{"formula": "metacinnabar (HgS)", "xc": "PBEsol", "lattice constant a [Å]": 5.889, "density [g/cm³]": 7.566, "mean distance to the nearest neighbour [Å]": 2.550, "mean distance from S to its 4 nearest neighbours [Å]": 2.550, "lab value": "a = 5.84 Å (β, zincblende, 298 K), density = 7.73 g/cm³ (β (black), powder)"}
{"formula": "CsRbCdSnCl6", "sg": "R3, no. 146", "xc": "PBEsol", "energy of formation [eV/atom]": -1.51}